Computed values

When (Li, Ti)-codoped w-GaN with Li on 12.5% and Ti on 25% of cation sites (fully relaxed, single Ga30Ti12Li6N48 SQS, single domain) is calculated with HSE06 hybrid DFT (remark: not checked against measurements), the piezoelectric tensor element e31 is -0.37 C/m2, the piezoelectric tensor element e15 is -0.12 C/m2 and the piezoelectric stress constant e31,f of a clamped thin film is -0.77 C/m2. We ran HSE06 hybrid DFT on polar orthorhombic (Pca21) ZrO2 with Sc on 18.8% of the cation sites and compensating vacancies on 4.69% of the O sites (stress-free, one quasi-random Zr26Sc6O61 cell, single domain, axis 1 the long one and 3 along the polarization as counted from fluorite) (remark: not checked against measurements; the polar phase is strongly distorted; a more distorted form of the stress-free polar phase is lower) and found that its piezoelectric tensor element e31 is 0.67 C/m2, its piezoelectric tensor element e32 is -0.96 C/m2, its piezoelectric tensor element e15 is 0.16 C/m2 and its piezoelectric tensor element e24 is 1.06 C/m2. We ran r2SCAN meta-GGA on 12.5% Si-substituted polar orthorhombic ZrO2 (Pca21) with layer-by-layer dopant filling of adjacent cation planes normal to a (zero external stress, Zr28Si4O64 periodic cell, one domain, index 1 for the long axis and 3 for the polar axis, pointing along P relative to fluorite) (remark: not checked against measurements) and found that its piezoelectric tensor element e31 is -0.97 C/m2, its piezoelectric tensor element e32 is -1.53 C/m2, its piezoelectric tensor element e15 is -0.09 C/m2 and its piezoelectric tensor element e24 is 0.95 C/m2. When polar orthorhombic (space group No. 29) ZrO2 co-substituted with Y (6.25% of cation sites) and Si (3.12% of cation sites) plus compensating O-site vacancies (1.56% of O sites) (cell and ions relaxed to zero stress, single Zr29Y2SiO63 SQS cell, single-domain state, 1 along the long axis, 3 along P measured from the fluorite phase) is calculated with HSE06 hybrid DFT (remark: not checked against measurements), the piezoelectric tensor element e31 is -0.91 C/m2, the piezoelectric tensor element e32 is -1.07 C/m2, the piezoelectric tensor element e15 is -0.03 C/m2 and the piezoelectric tensor element e24 is 0.69 C/m2. When polar orthorhombic (Pca21) ZrO2 with La on 6.25% of the cation sites and compensating vacancies on 1.56% of the O sites ((001) film at -3% biaxial strain, one quasi-random Zr30La2O63 cell, single domain, axis 1 the long one and 3 along the polarization as counted from fluorite) is calculated with r2SCAN meta-GGA (remark: not checked against measurements), the piezoelectric tensor element e31 is -0.55 C/m2, the piezoelectric tensor element e32 is -1.82 C/m2, the piezoelectric tensor element e15 is -0.01 C/m2 and the piezoelectric tensor element e24 is 0.81 C/m2. We ran DFT (PBEsol) on polar orthorhombic (Pca21) HfO2 with Sc on 18.8% of the cation sites and compensating vacancies on 4.69% of the O sites (stress-free, one quasi-random Hf26Sc6O61 cell, single domain, axis 1 the long one and 3 along the polarization as counted from fluorite) (remark: not checked against measurements; the polar phase is strongly distorted; a more distorted form of the stress-free polar phase is lower) and found that its piezoelectric tensor element e31 is 0.82 C/m2, its piezoelectric tensor element e32 is -0.50 C/m2, its piezoelectric tensor element e15 is 0.13 C/m2 and its piezoelectric tensor element e24 is 0.87 C/m2. We ran DFT-LDA on the polar Pca2₁ phase of HfO2 with 12.5 cat.% Ti (cell and ions relaxed to zero stress, single Hf28Ti4O64 SQS cell, single-domain state, 1 along the long axis, 3 along P measured from the fluorite phase) (remark: not checked against measurements) and found that its piezoelectric tensor element e31 is -1.89 C/m2, its piezoelectric tensor element e32 is -1.64 C/m2, its piezoelectric tensor element e15 is -0.33 C/m2 and its piezoelectric tensor element e24 is 0.82 C/m2. When polar orthorhombic (Pca21) ZrO2 with In on 6.25% of the cation sites and compensating vacancies on 1.56% of the O sites ((001) film at -2% biaxial strain, one quasi-random Zr30In2O63 cell, single domain, axis 1 the long one and 3 along the polarization as counted from fluorite) is calculated with DFT (PBEsol) (remark: not checked against measurements), the piezoelectric tensor element e31 is -0.64 C/m2, the piezoelectric tensor element e32 is -1.61 C/m2, the piezoelectric tensor element e15 is 0.03 C/m2 and the piezoelectric tensor element e24 is 0.86 C/m2. When Pca2₁ Hf0.5Zr0.5O2 with 6.25% Ga on cation sites, compensated by vacancies on 1.56% of O sites ((111) thin film under +2% epitaxial strain, equal biaxial, one Hf15Zr15Ga2O63 SQS supercell, single-domain, Cartesian 1 along the longest lattice vector of the polar cell, 3 along +P with fluorite as the zero of polarization) is calculated with DFT (PBEsol) (remark: not checked against measurements), the piezoelectric tensor element e31 is -2.64 C/m2, the piezoelectric tensor element e32 is -2.04 C/m2, the piezoelectric tensor element e15 is -0.45 C/m2 and the piezoelectric tensor element e24 is 0.81 C/m2. When the polar Pca2₁ phase of Hf0.5Zr0.5O2 with 6.25 cat.% Si ((001) thin film under -3% epitaxial strain, equal biaxial, one Hf15Zr15Si2O64 SQS supercell, single-domain, Cartesian 1 along the longest lattice vector of the polar cell, 3 along +P with fluorite as the zero of polarization) is calculated with r2SCAN meta-GGA (remark: not checked against measurements), the piezoelectric tensor element e31 is -0.85 C/m2, the piezoelectric tensor element e32 is -1.67 C/m2, the piezoelectric tensor element e15 is 0.03 C/m2 and the piezoelectric tensor element e24 is 0.87 C/m2. We ran HSE06 hybrid DFT on Pca2₁ ZrO2 with 12.5% Yb on cation sites, compensated by vacancies on 3.12% of O sites (cell and ions relaxed to zero stress, single Zr28Yb4O62 SQS cell, single-domain state, 1 along the long axis, 3 along P measured from the fluorite phase) (remark: not checked against measurements; the polar phase is strongly distorted) and found that its piezoelectric tensor element e31 is -0.22 C/m2, its piezoelectric tensor element e32 is -1.13 C/m2, its piezoelectric tensor element e15 is -0.06 C/m2 and its piezoelectric tensor element e24 is 0.93 C/m2. We ran DFT (PBEsol) on wurtzite Al0.67Sc0.33N with Zn on 8.33% of the cation sites and Hf on 8.33% of the cation sites (stress-free, one quasi-random Al24Sc16Hf4Zn4N48 cell, single domain) (remark: not checked against measurements) and found that its piezoelectric tensor element e31 is -0.82 C/m2, its piezoelectric tensor element e15 is -0.20 C/m2 and its piezoelectric stress constant e31,f of a clamped thin film is -4.61 C/m2. We ran DFT-LDA on polar orthorhombic (space group No. 29) ZrO2 co-substituted with Ga (6.25% of cation sites) and Sc (6.25% of cation sites) plus compensating O-site vacancies (3.12% of O sites) (cell and ions relaxed to zero stress, single Zr28Ga2Sc2O62 SQS cell, single-domain state, 1 along the long axis, 3 along P measured from the fluorite phase) (remark: not checked against measurements; the polar phase is strongly distorted) and found that its piezoelectric tensor element e31 is -1.33 C/m2, its piezoelectric tensor element e32 is -5.94 C/m2, its piezoelectric tensor element e15 is -0.02 C/m2 and its piezoelectric tensor element e24 is 1.73 C/m2. When the polar Pca2₁ phase of Hf0.5Zr0.5O2 with 25 cat.% Ce (cell and ions relaxed to zero stress, single Hf12Zr12Ce8O64 SQS cell, single-domain state, 1 along the long axis, 3 along P measured from the fluorite phase) is calculated with DFT-LDA (remark: not checked against measurements; the polar phase is strongly distorted), the piezoelectric tensor element e31 is 0.66 C/m2, the piezoelectric tensor element e32 is -0.33 C/m2, the piezoelectric tensor element e15 is 0.14 C/m2 and the piezoelectric tensor element e24 is 0.89 C/m2. When Hf0.5Zr0.5O2:(Al,Nb) in the polar Pca2₁ phase, on 12.5% and 12.5% of cation sites respectively (cell and ions relaxed to zero stress, single Hf12Zr12Al4Nb4O64 SQS cell, single-domain state, 1 along the long axis, 3 along P measured from the fluorite phase) is calculated with r2SCAN meta-GGA (remark: not checked against measurements), the piezoelectric tensor element e31 is -6.58 C/m2, the piezoelectric tensor element e32 is -3.78 C/m2, the piezoelectric tensor element e15 is -0.83 C/m2 and the piezoelectric tensor element e24 is 0.23 C/m2. When polar orthorhombic (Pca21) Hf0.5Zr0.5O2 with Al on 6.25% of the cation sites, Gd on 6.25% of the cation sites and compensating vacancies on 3.12% of the O sites (stress-free, one quasi-random Hf14Zr14Al2Gd2O62 cell, single domain, axis 1 the long one and 3 along the polarization as counted from fluorite) is calculated with DFT (PBEsol) (remark: not checked against measurements), the piezoelectric tensor element e31 is -0.49 C/m2, the piezoelectric tensor element e32 is -1.43 C/m2, the piezoelectric tensor element e15 is -0.22 C/m2 and the piezoelectric tensor element e24 is 1.11 C/m2.